Formula  Symmetry  Theory  Remark  Relative energy E$_{rel}$ (reference: Pna21 structure) [meV/atom]
CdTiO3  Pnma  PBEsol  -  0.67
ordered Mg$_{0.5}$Zn$_{0.5}$O  R$\bar{3}$m  rSCAN  doubtful: it includes the strain energy of another functional's geometry  -7.36